DFT results

Task: estimate the r2SCAN with semicore states result for an O atom (bonded to 2 Ga and 1 Zn at 1.80 to 2.00 Å) in low-density a-InGaZnO₄ model with ρ = 5.53 g·cm⁻³ (pristine, quenched model 2) (remark: such values missed their lab check; a learned potential made the glass).
Answer: NQCC C_Q for ¹⁷O -4.10 MHz